Computed values

WC in P63/mmc; MS1; formation energy 0.2 eV/atom; vs experiment: WC (hexagonal, P-6m2): formation enthalpy -38.1 kJ/mol, or -0.197 eV/atom (298 K, error above 10%)
kotulskite (PdTe) in P63/mmc; DFT-PBEsol; bulk modulus 117 GPa
orthorhombic Fe3Co4Ni5 in Pmm2, +1.5% biaxial strain in the (001) plane; DFT-PBEsol; volume 11 Å³/atom
orthorhombic TaW7 in Cmmm; GFN1-xTB (tight binding); volume 17 Å³/atom
tetragonal CoAu5 in P4/mmm; DFT (LDA) (remark: doubtful: it includes the strain energy of another functional's geometry); formation energy 0.1 eV/atom
monoclinic TiSnS2Se2 in Cm, -0.8% uniaxial strain along [010]; TM; density of states within about 0.2 eV of the Fermi level 0.208 states/eV per atom
tetragonal W3MoO12 in I4mm, +1% biaxial strain in the (110) plane; PET-MAD-S 1.6 (machine-learned potential); energy relative to the unstrained cell 1.585 meV/atom; mean in-plane stress, positive in tension 1.830 GPa
orthorhombic CaLaIrPt in Amm2; rVV10 (remark: doubtful: it includes the strain energy of another functional's geometry); formation energy -0.8 eV/atom